Calculations on Ca1 Nd2 Pd2 in R-3 with r2SCAN meta-GGA (remark: 4f levels left out) yield a theoretical band gap of 0.00 eV.
With VASP (PBEsol with hybrid band edges), we obtain for 4H-SiC, doped with 10^19.9 cm⁻³ Al, grown at 1900 °C with anion share 1 a log10 hole carrier concentration (cm-3) of 17.46, a log10(compensating charge concentration [cm^-3]) of 17.37 and a chemical-potential supersaturation of -0.0464 eV.
With r2SCAN meta-GGA, we obtain for Ag2 Ba1 Se4 Si1 in I-42m an atomic volume of 26.3 Å^3/atom.
Calculations on Cu with 0.072% Sn, 200 nm grains and Σ5(310) boundaries with PBE segregation energy in McLean's isotherm yield a solute concentration within the grains of 0.015 at%.